| Crystal | Symmetry | System | Theory | Remark | Result |
|---|---|---|---|---|---|
| Si(110), with one H on each top Si atom | - | etch step (*Si)(*SiH)2SiH + Cl2(g) → (*Si)(*SiH)SiHCl + *SiHCl (Cl2 breaking the Si-Si chain bond), 1.25 nm² cell | rev-vdW-DF2//r2SCAN+rVV10 | not checked against measurements | relative energy of the product (separated reactants = 0) -1.94 eV; reaction energy at the most favourable site found (product relative to separated reactants) -2.37 eV |
| amorphous Ga-Zn mixed oxide with a molar Ga-to-Zn ratio of 1:5 | - | Zn atom (bonded to 4 O; 1.98 Å from the defect) at an O vacancy holding one H (charge +1; as H on metal; the missing O was bonded to 1 Ga and 3 Zn; nearest metals Zn at 1.9 Å, Ga at 2.0 Å, Zn at 2.0 Å, Zn at 2.4 Å and Zn at 3.1 Å) | HSE06 on r2SCAN geometries | such values missed their lab check; a learned potential made the glass; the sign means little, as η is near 1 | QCC C_Q for Zn-67 -20.4 MHz |
| oxygen interstitial close to the amorphous Al2O3/amorphous In3GaZn2O8 interface | - | 2.4 Å into the amorphous In3GaZn2O8 from interface 1, bonded to 2 Ga + 1 O at charge +2, bonded to 2 Ga + 1 Zn at charge -2, Fermi level at the VBM of amorphous In3GaZn2O8, against O2 molecules | r2SCAN | one site in one model; its depth differs with its charge; not checked against measurements | formation energy of the defect with charge q = -1 2.15 eV |
| amorphous In-Ga oxide (In:Ga = 1:2) | - | Ga atom (with a share of the trapped electrons; neighbours O at 1.90, 1.93 and 1.94 Å; nearest metal Ga at 2.62 Å; 1.71 Å from the defect) at an O vacancy with one H 2.3 Å away (charge -1; as H on metal; the missing O was bonded to 1 In and 3 Ga; the metals nearest to the vacant site are Ga at 1.6 Å, Ga at 1.7 Å, Ga at 2.3 Å, In at 2.7 Å and Ga at 3.3 Å) | r2SCAN ΔSCF | not checked against measurements; a learned potential made the glass; metals trap two of the electrons, and in HSE06 such forms are almost never as stable as charge +1; without the cell's charged background, about 0.2 eV higher per unit of positive charge | XPS chemical shift ΔEb of the Ga 2p level relative to its mean in the defect-free film -0.25 eV |
| TaN | P-6m2, No. 187 | Cl bound to the N vacancy, Cl coordinated by 6 Ta and 8 N, vacancy formation energy included, Cl from HCl releasing H2, removed N referenced to elemental N | RPBE on rescaled r2SCAN geometries | not checked against measurements | solution energy without ZPE correction 6.38 eV; energy of dissolution (r2SCAN ZPVE included) 6.42 eV |
| rhombohedral perovskite LaAlO3 | - | Nb_Al | DD-RSH-CAM | - | FWHM at 300 K of the luminescence from hole capture by a centre of charge +1 0.75 eV |
| T-phase (P42/nmc) ZrO2 (101) film with 6 layers of metal ions and vacuum on both sides | - | indexed on a 3.6 × 3.6 × 5.2 Å cell, bare, doped with 1 N for O and 1 F for O per 45 Å² cell, dopants in the second cation layer | r2SCAN on r2SCAN+rVV10 geometries | the same calculation in r2SCAN+rVV10 missed its lab check | segregation energy (mid-slab reference, negative values favourable) -0.208 eV per N |
| zircon (ZrSiO4) | - | P_Si-P_Si pair, charge +1, spin 1/2, about Cs symmetry, nucleus: O with 1 P at 1.52 Å and 2 Zr at 2.27 to 2.34 Å, 2.27 Å from the atom with the most spin | HSE06 | this charge is never the stable one | ¹⁷O A-tensor eigenvalue of smallest magnitude 5.33 MHz; oxygen-17 hyperfine interaction tensor eigenvalue with the middle absolute value 7.56 MHz; principal component of A(¹⁷O) with the largest absolute value 8.48 MHz; core-polarization contribution to the ¹⁷O isotropic hyperfine coupling constant 0.11 MHz |
| bare β-Ga2O3(010) | - | etch step CH2F2(g) → CH2F (on 1 O) + F (on 2 Ga), with the surface's O-Ga formed (CH2F2 breaking its C-F bond), 1.37 nm² cell | RPBE//r2SCAN+rVV10 | not checked against measurements; the surface is metastable, as it has a lower form | energy change on adsorption of the intact reactant (negative if bound) 0.01 eV; relative energy of the product (separated reactants = 0) -1.39 eV |
| an N vacancy near the interface of Al2O3 on GaN(0001) | - | 1.5 Å into the GaN from interface 1, the Ga face, (0001), of GaN against Al2O3 | r2SCAN | one site in one model; a metastable level in HSE06; the defect moves or rebonds away from this site; includes a wider rearrangement of the stack; the same calculation in HSE06 missed its lab check | thermodynamic charge transition level ε(+3/+2) referenced to the GaN valence band maximum 1.79 eV |
| one Cl atom on free-standing graphene with a hole left by removing the six carbons of one ring | - | - | r2SCAN+rVV10 | not checked against measurements; roughly relaxed, and needn't be a minimum or a saddle | energy with respect to the isolated atom, constrained at the neck of the widest channel -1.81 eV |
| the reactant complex of the gas-phase ligand exchange TiCpCl3 + Zn(C2H5)2 → Ti(C2H5)CpCl2 + Zn(C2H5)Cl | - | singlet | ωB97X-D3(BJ) | - | entropy relative to the separated reactants at 298 K and 1 bar -198.1 J/(mol K); Hirshfeld charge of the first reactant fragment 0.16 e |
| HfB2 | P6/mmm | dissolved V, rich limits set by the pure elements or spontaneous vacancies, ignoring other compounds | r2SCAN | not checked against measurements; may not be converged with the cell's size; this route is in doubt | activation energy for interstitial diffusion at equilibrium under Hf-rich conditions, referenced to the most stable site 10.69 eV; activation energy for interstitial diffusion at equilibrium under B-rich conditions, referenced to the most stable site 13.90 eV |
| zincblende ZnS | F-43m, No. 216 | Ge_Zn, total spin moment of 1 μB in the +1 charge state and 0 μB in the 0 charge state | DD-r2SCAN | such barriers missed their lab check, and real ones can be far lower | Marcus barrier for conduction-band electron capture by the +1 charge state 0.68 eV; classical h⁺ capture barrier (CCD curve crossing, q_initial = 0) 1.11 eV; Marcus-theory energy barrier to hole capture, initial charge 0 0.64 eV |
| gaseous SnMe3(dmp) | - | name: (3-dimethylaminopropyl)trimethyltin | binary-encounter-Bethe (BEB) theory on G0W0 levels//ωB97X-D3(BJ) | not checked against measurements | energy of the electron-impact ionisation cross-section maximum 69 eV |
| N-decorated V_O near the interface between amorphous SiO2 and the (-201) face of β-Ga2O3 | - | 1.0 Å on the β-Ga2O3 side of interface 1 | HSE06 | one site in one model; this method missed its lab check | isotropic part of the 17O hyperfine tensor at the atom with the largest spin, charge state +3 -39.4 MHz |